Simulation summary

V2BrClF4 [P2/m]; r²SCAN+U+rVV10; formation enthalpy -2.52 eV per atom
BiO2 [P42/mnm]; r2SCAN; formation enthalpy -1.00 eV per atom
LuNbO3 [Pnma]; r²SCAN+rVV10; formation enthalpy -3.06 eV per atom
Ge3SiTe6 [R-3]; r²SCAN+rVV10; formation enthalpy -0.07 eV per atom
α-tin(II) oxide; PBEsol; formation enthalpy -1.32 eV per atom; vs experiment: formation enthalpy -68.4 kcal/mol, or -1.48 eV/atom (single crystal, 298 K)
VBO4 [C2221]; r2SCAN; formation enthalpy -2.48 eV per atom
BaCuScTe3 [Cmcm]; r2SCAN; formation enthalpy -1.36 eV per atom
ScCoB4 [Pbam]; r2SCAN; formation enthalpy -0.65 eV per atom
RuAs4 [P-1]; r2SCAN; formation enthalpy -0.24 eV per atom
YSiS [P31m]; r2SCAN; formation enthalpy -1.49 eV per atom
HgCd3Sb4AsP3 [P21]; HSE06; formation enthalpy -0.04 eV per atom
HoOsB2 [Pnma]; r2SCAN; formation enthalpy -0.66 eV per atom
AgCdGaSiP2S2 [P-421m]; r2SCAN; formation enthalpy -0.48 eV per atom
RaZrSe3 [P63/mmc]; r²SCAN+rVV10; formation enthalpy -1.89 eV per atom
K2CuO2 [Immm]; r²SCAN+U; formation enthalpy -1.19 eV per atom
Ag2CdSiTe4 [I-42m]; r²SCAN+rVV10; formation enthalpy -0.18 eV per atom
LiNdTe5Se [Pmmn]; vdW-DF3-opt2; formation enthalpy -0.73 eV per atom
RhTa5O10F8 [P-1]; r²SCAN+rVV10; formation enthalpy -3.01 eV per atom
NbPo3 [Cmcm]; r²SCAN+rVV10; formation enthalpy -0.20 eV per atom
ZrNb2C3 [C2/m]; r2SCAN; formation enthalpy -0.77 eV per atom
Ti3Nb3SbTe13 [R3m]; r²SCAN+rVV10; formation enthalpy -0.59 eV per atom
MgCdZn2Se4 [I-42m]; r²SCAN+rVV10; formation enthalpy -0.94 eV per atom
SrY3Te4 [R-3m]; r²SCAN+rVV10; formation enthalpy -1.65 eV per atom
OsAl2 [Fddd]; HSEsol; formation enthalpy -0.69 eV per atom
LiBaAlSb2 [P3m1]; r2SCAN; formation enthalpy -0.78 eV per atom
wurtzite indium monoantimonide; HSE06; formation enthalpy -0.22 eV per atom; vs experiment: InSb (cubic, F-43m): formation enthalpy -30.5 kJ/mol (298 K)
Cd2ZnAs2 [I41/acd]; r²SCAN+rVV10; formation enthalpy -0.16 eV per atom
neodymium diselenide (NdSe2) [P21/c]; r²SCAN+rVV10; formation enthalpy -1.92 eV per atom
Cs6TlGaSb4 [Cm]; r2SCAN; formation enthalpy -0.53 eV per atom
BiSc6Se5 [C2/m]; r2SCAN; formation enthalpy -1.62 eV per atom
Cu3Ti3O8 [C2/m]; r²SCAN+U; formation enthalpy -2.29 eV per atom
Ta4NiAl [I422]; r2SCAN; formation enthalpy -0.20 eV per atom